Simulation summary

Within r2SCAN, the (111) surface of L12 ScIn3 in Pm-3m (5.1 Å film) (remark: doubtful) is found to have a DOS within ~0.2 eV of EF of 0.902 states/eV per atom.

Within r2SCAN, an Al atom occupying a Sn lattice site in rutile tin dioxide in #136 (1 in every 8 substituted) is found to have a lattice parameter a of 4.732 Å, a lattice constant c of 3.163 Å, an average nearest-neighbor distance at the 6-coordinate dopant site of 1.947 Å and a change in cell volume per atom of -2.788 %.